compound & space group & case & functional & remark & result \\
\hline
InAlAsBi & R3m & - & PBEsol & doubtful & modulus of rigidity (Hill average) 22.63 GPa; VRH Young's modulus 58.88 GPa; elastic constant C11 83.04 GPa; elastic constant C12 37.39 GPa; elastic constant C13 27.30 GPa; elastic constant C33 93.34 GPa \\
DyPtBi & F-43m & +1.2% isotropic strain within the (001) plane & PBEsol & - & volumetric mass density 12.55 g/cc; ⟨dNN⟩ 2.898 Å; minimum first-shell distance around Dy 2.898 Å; distance from Dy to its farthest first-shell neighbor 2.898 Å; strain component in the direction normal to (001) -1.088 % \\
CoAu₂Cu & C2/m & +2% biaxial (100) strain at constant perpendicular cell length & revPBE & - & magnetic moment per atom 0.4 μB/atom \\
NiSi₂ (nickel disilicide) & Fm-3m & +1.2% strain applied along the [001] axis & PET-OMat-S (machine-learned potential) & without LO-TO splitting & maximum zone-center phonon frequency (no LO-TO splitting) 300 cm⁻¹ \\